Simulation summary

Crystal & Symmetry & System & Theory & Remark & Result & measured \\
\hline
interstitial O in amorphous InGaZnO4 of low density (4.75 g/cm³) & - & at a site where it rests at charge 0 as a peroxide ion, with O bonded to Ga at 1.89 Å, In at 2.15 Å, and O bonded to Zn at 2.05 Å, In at 2.22 Å & hybrid DFT (HSE06) & a learned potential made the glass; not checked against measurements, and a related check on crystals missed; one site in one model; includes a lasting rearrangement of the glass & E(0/2−) - E$_{VBM}$ 1.35 eV & - \\
rutile MgF$_2$ & No. 136 & zirconium atom occupying a magnesium lattice site & G0W0@r2SCAN + r2SCAN relaxation energies & less sure for a partly filled d or f shell; an unsure finite-size correction; the host's gap may be too narrow; not converged with the cell's size; not checked against measurements & E(2+/1+) - E$_{VBM}$ 6.89 eV & - \\
Te substitutional at the S site of freestanding single-layer 1T-HfS$_2$ & - & - & r2SCAN+rVV10 & such values missed their lab check & E(2+/0) - E$_{VBM}$ -0.20 eV; E$_{CBM}$ - E(2+/0) 1.83 eV; defect level ε(+2/0) with respect to the vacuum level -6.91 eV & - \\
cubic InP & No. 216 & silicon atom occupying a phosphorus lattice site & DD-RSH-CAM & a charge may not be stable; this method missed its lab check & E(1+/0) - E$_{VBM}$ 0.18 eV; E$_{CBM}$ - E(1+/0) 1.27 eV; E(0/1−) - E$_{VBM}$ 0.39 eV; E$_{CBM}$ - E(0/1−) 1.06 eV & InP (F-43m): defect level below the conduction band 7 meV (for Si, donor), defect level above the valence band 0.03 eV (for Si, acceptor) \\
diamond cubic Si & - & gold at a substitutional site neighboring aluminum at a substitutional site, N↑ − N↓ equivalent to 2 μB at q = 0 and 1 μB at q = -1 & hybrid DFT (HSE06) & the spin is unsure & E(0/1−) - E$_{VBM}$ 0.58 eV; E$_{CBM}$ - E(0/1−) 0.56 eV & - \\
Y$_3$Al$_5$O$_{12}$ garnet & - & copper in an interstitial position & hybrid DFT (HSE06) & a lower state may be missing; less sure for a partly filled d or f shell; the host's gap may be too narrow; this method missed its lab check & E(2+/1+) - E$_{VBM}$ 2.10 eV; E$_{CBM}$ - E(2+/1+) 4.20 eV & - \\
cubic Cu$_2$O & No. 224 & chromium in an interstitial position & r2SCAN with HSE06 band edges & a lower state may be missing; the guest may have taken a host atom's site; spin-orbit coupling matters here, and is left out; less sure for a partly filled d or f shell & E(2+/1+) - E$_{VBM}$ 0.52 eV; E$_{CBM}$ - E(2+/1+) 1.51 eV; E(1+/0) - E$_{VBM}$ 1.20 eV; E$_{CBM}$ - E(1+/0) 0.83 eV & - \\
m-HfO$_2$ & - & nitrogen in an interstitial position neighboring nitrogen in an interstitial position, ground-state configuration in each charge state & DFT (r2SCAN) & not checked against measurements & E(2+/0) - E$_{VBM}$ 0.96 eV; rate of change with pressure of E$_T$ − E$_V$ for the (+2/0) level -10 meV/GPa; shift per unit pressure of the (+2/0) trap depth measured from the conduction band edge, E$_C$ − E$_T$ 15 meV/GPa & - \\
W substitutional at the Zr site of freestanding single-layer 1T-ZrSe$_2$ & - & - & r2SCAN+rVV10 with spin–orbit coupling & such values missed their lab check & E(2+/1+) - E$_{VBM}$ -0.30 eV; E$_{CBM}$ - E(2+/1+) 0.99 eV; defect level ε(+2/+1) with respect to the vacuum level -6.13 eV; E(1+/0) - E$_{VBM}$ 0.01 eV; E$_{CBM}$ - E(1+/0) 0.68 eV; defect level ε(+1/0) with respect to the vacuum level -5.82 eV & - \\
beta-Si3N4 & P63/m & Zn on Si's site, net spin 1 μB at charge -1 and 0 μB at charge -2 & HISS & this method missed its lab check & E(1−/2−) - E$_{VBM}$ 1.97 eV; E$_{CBM}$ - E(1−/2−) 4.65 eV & - \\
α-quartz SiO$_2$ & - & iridium in an interstitial position, net magnetization 1 μB (q = +2), 2 μB (q = +1), metastable geometry for q = +1 & DFT (r2SCAN) & this method missed its lab check & E(2+/1+) - E$_{VBM}$ 1.70 eV; E$_{CBM}$ - E(2+/1+) 4.91 eV & - \\
interstitial Al inside the layer in free-standing monolayer 2H-WSe2 & - & - & r2SCAN+rVV10 & the same atoms are lower as another defect; such values missed their lab check & E(1+/0) - E$_{VBM}$ 0.22 eV; E$_{CBM}$ - E(1+/0) 1.48 eV; defect level ε(+1/0) with respect to the vacuum level -5.12 eV; E(0/1−) - E$_{VBM}$ 1.10 eV; E$_{CBM}$ - E(0/1−) 0.60 eV; defect level ε(0/-1) with respect to the vacuum level -4.24 eV & - \\
BN & F-43m & O on N's site next to a vacancy of B, in its lowest form at each charge & DD-r2SCAN & not checked against measurements & E(0/1−) - E$_{VBM}$ 2.62 eV; rate of change with pressure of E$_T$ − E$_V$ for the (0/-1) level 4 meV/GPa; shift per unit pressure of the (0/-1) trap depth measured from the conduction band edge, E$_C$ − E$_T$ 0 meV/GPa & - \\
cubic diamond (C) & - & nickel at a substitutional site, N↑ − N↓ equivalent to 0 μB at q = +2 and 1 μB at q = +1 & DFT (r2SCAN) & this method missed its lab check & E(2+/1+) - E$_{VBM}$ 0.04 eV; E$_{CBM}$ - E(2+/1+) 4.32 eV & - \\
W adatom on free-standing monolayer 2H-MoTe$_2$ & - & - & dielectric-dependent range-separated hybrid r2SCAN & the defect holds the carrier little better than the perfect sheet does; the same atoms are lower as another defect; a charge is only barely stable; such values missed their lab check & E(0/1−) - E$_{VBM}$ 1.79 eV; E$_{CBM}$ - E(0/1−) 0.12 eV; defect level ε(0/-1) with respect to the vacuum level -3.61 eV & - \\
3R-MoS$_2$ & No. 160 & chlorine atom occupying a sulfur lattice site, Wyckoff 3a site, 3-fold coordinated by Mo, mean neighbour distance 2.40 Å & r2SCAN+rVV10 with HSE06 band edges & this method missed its lab check & E(1+/0) - E$_{VBM}$ 0.96 eV; E$_{CBM}$ - E(1+/0) 0.47 eV & - \\